We ran an optimally tuned hybrid (PBE-based) on orthorhombic InS and found that its SR exact-exchange weight from optimal tuning is 23.5 % and its spatial spread of the Wannier orbital on which the hybrid functional is tuned is 2.70 Å².

When ZnB4O7 (space group #63) is calculated with an optimally tuned hybrid (PBE-based), the SR exact-exchange weight from optimal tuning is 34.4 % and the spatial spread of the Wannier orbital on which the hybrid functional is tuned is 0.76 Å².

We ran an optimally tuned hybrid (PBE-based) on Hf3SiS8 (space group #12) and found that its SR exact-exchange weight from optimal tuning is 31.9 % and its spatial spread of the Wannier orbital on which the hybrid functional is tuned is 2.16 Å².

When Cu2Li4AsP (space group #31) is calculated with an optimally tuned hybrid (PBE-based), the SR exact-exchange weight from optimal tuning is 29.9 % and the spatial spread of the Wannier orbital on which the hybrid functional is tuned is 3.21 Å².

When Al2Cd15Ca2Si6O32 (space group #2) is calculated with an optimally tuned hybrid (PBE-based), the SR exact-exchange weight from optimal tuning is 29.1 % and the spatial spread of the Wannier orbital on which the hybrid functional is tuned is 1.00 Å².

When CsCuZrSe3 (space group Cmcm) is calculated with an optimally tuned hybrid (PBE-based), the SR exact-exchange weight from optimal tuning is 31.6 % and the spatial spread of the Wannier orbital on which the hybrid functional is tuned is 2.78 Å².

When Ga5V4O16(PO4)·H2O (space group #1) is calculated with an optimally tuned hybrid (PBE-based), the SR exact-exchange weight from optimal tuning is 22.4 % and the spatial spread of the Wannier orbital on which the hybrid functional is tuned is 1.05 Å².

We ran an optimally tuned hybrid (PBE-based) on InVO4 (space group Cmcm) and found that its SR exact-exchange weight from optimal tuning is 21.4 % and its spatial spread of the Wannier orbital on which the hybrid functional is tuned is 1.06 Å².

When In3Li3SiTe4Se4 (space group #3) is calculated with an optimally tuned hybrid (PBE-based), the SR exact-exchange weight from optimal tuning is 35.4 % and the spatial spread of the Wannier orbital on which the hybrid functional is tuned is 3.19 Å².

When VK2SbS5 (space group #11) is calculated with an optimally tuned hybrid (PBE-based), the SR exact-exchange weight from optimal tuning is 33.0 % and the spatial spread of the Wannier orbital on which the hybrid functional is tuned is 2.15 Å².

We ran an optimally tuned hybrid (PBE-based) on alpha-GaGeTe and found that its SR exact-exchange weight from optimal tuning is 25.8 % and its spatial spread of the Wannier orbital on which the hybrid functional is tuned is 2.48 Å².

When GaGeH3CO3 (space group #148) is calculated with an optimally tuned hybrid (PBE-based), the SR exact-exchange weight from optimal tuning is 27.9 % and the spatial spread of the Wannier orbital on which the hybrid functional is tuned is 0.93 Å².

We ran an optimally tuned hybrid (PBE-based) on Ga2CuLi4SbS8 (space group #111) and found that its SR exact-exchange weight from optimal tuning is 34.6 % and its spatial spread of the Wannier orbital on which the hybrid functional is tuned is 1.86 Å².

We ran an optimally tuned hybrid (PBE-based) on W3TeS5 (space group #6) and found that its SR exact-exchange weight from optimal tuning is 4.9 % and its spatial spread of the Wannier orbital on which the hybrid functional is tuned is 4.21 Å².

We ran an optimally tuned hybrid (PBE-based) on GaZnBa2AsO3 (space group #14) and found that its SR exact-exchange weight from optimal tuning is 26.2 % and its spatial spread of the Wannier orbital on which the hybrid functional is tuned is 3.21 Å².

We ran an optimally tuned hybrid (PBE-based) on InLiO2 (space group #141) and found that its SR exact-exchange weight from optimal tuning is 24.8 % and its spatial spread of the Wannier orbital on which the hybrid functional is tuned is 1.03 Å².

When B6AsP5 (space group #5) is calculated with an optimally tuned hybrid (PBE-based), the SR exact-exchange weight from optimal tuning is 23.5 % and the spatial spread of the Wannier orbital on which the hybrid functional is tuned is 2.79 Å².

When Pt2Bi2O7 (space group #227) is calculated with an optimally tuned hybrid (PBE-based), the SR exact-exchange weight from optimal tuning is 16.5 % and the spatial spread of the Wannier orbital on which the hybrid functional is tuned is 1.60 Å².

When apatite-type Ba5As3O12F is calculated with an optimally tuned hybrid (PBE-based), the SR exact-exchange weight from optimal tuning is 30.0 % and the spatial spread of the Wannier orbital on which the hybrid functional is tuned is 2.10 Å².

We ran an optimally tuned hybrid (PBE-based) on Sc2CdS4 thiospinel and found that its SR exact-exchange weight from optimal tuning is 31.1 % and its spatial spread of the Wannier orbital on which the hybrid functional is tuned is 2.18 Å².

We ran an optimally tuned hybrid (PBE-based) on WBaS4 (space group #142) and found that its SR exact-exchange weight from optimal tuning is 26.9 % and its spatial spread of the Wannier orbital on which the hybrid functional is tuned is 2.26 Å².

When AlGaIn2As4 (space group #82) is calculated with an optimally tuned hybrid (PBE-based), the SR exact-exchange weight from optimal tuning is 26.4 % and the spatial spread of the Wannier orbital on which the hybrid functional is tuned is 3.79 Å².

When CuAl2PN4 (space group Pmn21) is calculated with an optimally tuned hybrid (PBE-based), the SR exact-exchange weight from optimal tuning is 27.4 % and the spatial spread of the Wannier orbital on which the hybrid functional is tuned is 3.20 Å².

We ran an optimally tuned hybrid (PBE-based) on Cd2HgRb2Te4 (space group #72) and found that its SR exact-exchange weight from optimal tuning is 31.3 % and its spatial spread of the Wannier orbital on which the hybrid functional is tuned is 3.64 Å².